Computed values

r²SCAN+rVV10//rev-vdW-DF2 gives Ru(PhEt)(chd) adsorbed on Ru(10-15) precovered with 11.8 H per nm² (1.69 nm² cell, PhEt: ethylbenzene, chd: 1,3-cyclohexadiene) (remark: the same calculation in rev-vdW-DF2 missed its lab check on clean surfaces; an adsorbate's ring lies on the surface, and has nearly left its metal; a bond is so stretched that an adsorbate may be little more than its pieces; an adsorbed state may be short-lived) a ΔΔE_ads vs. clean surface (positive = weaker binding) of 1.74 eV.